DFT results

Q: What does DFT-PBEsol give for the (0 0 1) face of AlNi<sub>6</sub>Ti<sub>5</sub> (Immm, no. 71) (slab thickness = 12.0 Å)?
A: The surface formation energy is 2.1 J/m^2.